{"formula": "Y2PtTe", "sg": "R-3m", "case": "(11-20) surface, 6.1 Å film", "xc": "r2SCAN", "remark": "doubtful: the gap is so narrow that the bands may be crossed or inverted", "calculated direct gap E_g,dir [eV]": 0.116}
{"formula": "In6TeO12", "sg": "R-3", "case": "S substituting for O (2-fold site), 8.33% S", "xc": "PBEsol", "absorption edge at α = 10 μm⁻¹ [eV]": 2.622, "power reflection coefficient at 589 nm [%]": 19.22, "real refractive index (589 nm)": 2.539, "extinction coefficient at 589 nm": 0.219, "real refractive index (193 nm)": 2.303, "extinction coefficient at 193 nm": 0.912}